Simulation summary

Compound, Space group, Case, Theory, Defect formation energy [eV]
ScAgCr2O8, I-4m2, "neutral missing O atom (v(O)) (2-fold site), 36-atom cell, from the pure elements", DFT (PBEsol), 2.22